Simulation summary

formula; case; method; remark; result
bare rutile TiO2(110); "O atom (in CH3O; bonded to C, and to Ti of the surface) of the adsorbed product of the step MeOH → OMe* + H* (MeOH dissociates at a bond to H), coverage 0.87 per nm²"; PBEsol ΔSCF on r2SCAN+rVV10 geometries; "not checked against measurements; the product may have lower forms"; O 1s XPS chemical shift referenced to gaseous methanol (O bonded to H and C) -2.08 eV
amorphous InGaZnO4 of low density (5.24 g/cm³); "O atom (of a hydroxyl; neighbours Zn at 2.03 Å (which has 4 O), Zn at 2.12 Å (5 O), In at 2.37 Å (5 O); H at 0.968 Å; 0.97 Å from the defect) at interstitial H (charge -1; as a hydroxyl; nearest metals Zn at 2.5 Å, Zn at 2.6 Å, In at 2.8 Å, Ga at 2.9 Å and Zn at 3.1 Å)"; HSE06 ΔSCF on r2SCAN geometries; "a learned potential made the glass; the structure isn't a minimum in HSE06; metals trap two of the electrons, and in HSE06 such forms are almost never as stable as charge +1; without the cell's charged background, about 0.2 eV higher per unit of positive charge"; oxygen 1s core-level binding energy minus its mean value in the film without defects 1.61 eV
amorphous Al2O3 on bixbyite In2O3(001); "O atom (bonded to 1 Mg at 2.10 Å and 3 In at 2.10 to 2.23 Å; bonded to the added Mg; 2.4 Å into the bixbyite In2O3 from the interface) at Mg on In's site with added H (charge 0; 3.8 Å into the bixbyite In2O3 from the interface) in a stack"; HSE06 ΔSCF; "atoms' shifts narrowly missed their lab check; one small model of the interface"; core-level O 1s binding-energy shift (relative to the mean line inside the bixbyite In2O3 without the defect) -0.28 eV
a-Al2O3 on (-201)-oriented β-Ga2O3; "O atom (bonded to 3 Ga at 1.88 to 1.91 Å; 2.7 Å from the defect's centre; 1.0 Å into the β-Ga2O3 from the interface) at interstitial H (charge -1; 1.1 Å into the amorphous Al2O3 from the interface) in a stack"; PBEsol ΔSCF on HSE06 geometries; "atoms' shifts narrowly missed their lab check; one small model of the interface; the glass has partly ordered"; "O 1s core-level shift (CLS) referenced to the same atom in the defect-free cell -0.61 eV; O 1s ΔBE, initial-state part (with defect minus without, same atom) -0.68 eV; contribution of final-state screening to the oxygen 1s XPS shift compared with the same atom without the defect 0.07 eV"
amorphous Ga-Zn mixed oxide with a molar Ga-to-Zn ratio of 2:1; O atom (neighbours Ga at 1.82 Å (which has 4 O), Ga at 1.84 Å (4 O), Zn at 2.05 Å (4 O)), pristine structure from quench run 4; HSE06 ΔSCF on r2SCAN geometries; "not checked against measurements; a learned potential made the glass"; oxygen 1s core-level binding energy minus its mean value in the film without defects -0.09 eV
non-crystalline In–Ga–Zn oxide with [In]:[Ga]:[Zn] = 1:1:4; "O atom (of a hydroxyl; neighbours Zn at 1.97 Å (which has 5 O), Zn at 2.07 Å (5 O), Zn at 2.09 Å (5 O); H at 0.970 Å; 0.97 Å from the defect) at interstitial H (charge +1; as a hydroxyl; nearest metals Zn at 2.4 Å, Zn at 2.4 Å, Zn at 2.5 Å, Zn at 2.7 Å and In at 2.7 Å)"; r2SCAN ΔSCF; "a learned potential made the glass; without the cell's charged background, about 0.2 eV higher per unit of positive charge"; oxygen 1s core-level binding energy minus its mean value in the film without defects 1.05 eV
amorphous Ga-Zn mixed oxide with a molar Ga-to-Zn ratio of 1:5; "O atom (of a hydroxyl; neighbours Zn at 1.98 Å (which has 4 O), Zn at 2.12 Å (4 O), Zn at 2.25 Å (3 O); H at 0.994 Å; 0.99 Å from the defect) at interstitial H (charge -1; as a hydroxyl; nearest metals Zn at 2.5 Å, Zn at 2.5 Å, Zn at 2.8 Å, Zn at 2.9 Å and Ga at 3.0 Å)"; r2SCAN ΔSCF; "a learned potential made the glass; metals trap two of the electrons, and in HSE06 such forms are almost never as stable as charge +1; includes a lasting rearrangement of the glass; without the cell's charged background, about 0.2 eV higher per unit of positive charge"; oxygen 1s core-level binding energy minus its mean value in the film without defects 1.63 eV
monoclinic ZrO2; Mg-F pair (Mg_Zr–F_O), charge -1, on the O site with 3 Zr at 2.05 to 2.16 Å, atom: O with 2 Zr at 1.98 to 2.10 Å and 1 Mg at 2.02 Å, 2.0 Å from the defect; HSE06 ΔSCF on r2SCAN geometries; such values missed their lab check; "O 1s core-level shift relative to the same site in the perfect crystal -0.63 eV; O 1s core-level shift with respect to the site-averaged pristine bulk value -0.88 eV"
amorphous Al2O3 on amorphous InGaZn4O7; "O atom (bonded to 1 H at 0.99 Å and 2 Al at 1.78 to 1.85 Å; bonded to the added H; 2.4 Å into the amorphous Al2O3 from the interface) at an O vacancy with added H (charge +3; 2.6 Å into the amorphous Al2O3 from the interface) in a stack"; HSE06 ΔSCF; "atoms' shifts narrowly missed their lab check; one small model of the interface; includes a wider rearrangement of the stack; atoms move off their sites; the passivant doesn't stay bonded at the defect"; O 1s core-level shift (CLS) referenced to the same atom in the defect-free cell 2.52 eV
amorphous In2O3 (a-In2O3); O atom (neighbours In at 2.14 Å (which has 6 O), In at 2.16 Å (6 O), In at 2.16 Å (6 O), In at 2.20 Å (6 O)), pristine structure from quench run 5; LAK ΔSCF on r2SCAN geometries; "not checked against measurements; a learned potential made the glass"; oxygen 1s core-level binding energy minus its mean value in the film without defects 0.42 eV
HfO2 on In3GaZn2O8 (both amorphous); "O atom (bonded to 1 H at 1.00 Å, 1 Ga at 2.02 Å and 2 In at 2.18 to 2.44 Å; bonded to the added H; 3.0 Å into the amorphous In3GaZn2O8 from the interface) at an O vacancy with added 2 H (charge +4; 2.1 Å into the amorphous In3GaZn2O8 from the interface) in a stack"; PBEsol ΔSCF on HSE06 geometries; "atoms' shifts narrowly missed their lab check; one small model of the interface; includes a wider rearrangement of the stack; the passivant doesn't stay bonded at the defect"; "O 1s XPS peak shift toward higher binding energy from the average position inside the amorphous In3GaZn2O8 before the defect is introduced 2.17 eV; initial-state contribution to the O 1s core-level shift relative to the mean line position inside defect-free amorphous In3GaZn2O8 1.75 eV; O 1s final-state shift, referenced to the mean peak position in the interior of the pristine amorphous In3GaZn2O8 0.42 eV"
(0001) surface of β-Si3N4 with OH and NH coverages of 6.0 and 6.0 nm⁻²; "O atom (bonded to C and Al; accepting 2 H bonds from O) of intact adsorbed AlMe2(OiPr), coverage = 0.67/nm2"; HSE06 ΔSCF on r2SCAN+rVV10 geometries; "not checked against measurements; the surface is metastable, as it has a lower form"; O 1s XPS chemical shift vs. the O atom bonded to C and Al in gas-phase dimethylaluminium isopropoxide (DMAI) -0.09 eV
amorphous HfO2 sandwiched between TiN(001) electrodes; "O atom (bonded to 3 Hf at 1.99 to 2.31 Å; 2.7 Å from the defect's centre; 4.0 Å into the amorphous HfO2 from the electrode's outer plane) at interstitial O (1.9 Å into the amorphous HfO2 from the electrode's outer plane) in a stack"; PBEsol ΔSCF on r2SCAN geometries; "atoms' shifts narrowly missed their lab check; one small model of the interface; the stack has a lower, rebuilt form; includes a wider rearrangement of the stack; atoms move off their sites; the shift's zero is unsure by a few tenths of an eV"; "O 1s binding energy shift with respect to the average in defect-free amorphous HfO2 at 3–5.5 Å from the metal -0.63 eV; initial-state term of ΔEB(O 1s) relative to the mean EB at 3–5.5 Å from the metal in defect-free amorphous HfO2 -0.67 eV; O 1s ΔBE, final-state part (ref. mean line 3–5.5 Å from the metal in defect-free a-HfO2) 0.04 eV"
zircon (ZrSiO4); vacancy-N pair (V_O–N_O), charge -1, atom: O with 1 Si at 1.64 Å and 2 Zr at 2.10 to 2.31 Å, 2.5 Å from the defect; PBEsol ΔSCF on r2SCAN geometries; such values missed their lab check; O 1s core-level binding energy shift from the defect-free crystal -0.58 eV
amorphous Ga-Zn mixed oxide with a molar Ga-to-Zn ratio of 5:1; "O atom (of a hydroxyl; neighbours Ga at 1.90 Å (which has 4 O), Ga at 1.91 Å (4 O); H at 0.973 Å; 0.97 Å from the defect) at an O vacancy holding two H (charge +2; as one H on metal and a hydroxyl; the missing O was bonded to 2 Ga and 1 Zn; nearest metals Ga at 1.8 Å, Ga at 2.1 Å, Zn at 2.5 Å, Ga at 2.9 Å and Ga at 3.1 Å)"; r2SCAN ΔSCF; "a learned potential made the glass; without the cell's charged background, about 0.2 eV higher per unit of positive charge"; oxygen 1s core-level binding energy minus its mean value in the film without defects 2.11 eV
bare TiN (100) substrate; "O atom (bonded to S, and to Ti of the surface; one of 2 alike) of intact adsorbed SO2, coverage = 0.86/nm2"; RPBE ΔSCF on r2SCAN+rVV10 geometries; not checked against measurements; BE(O 1s) + Φ(adsorbate-free surface) − BE(O 1s, O bonded to S in SO2 gas) -6.28 eV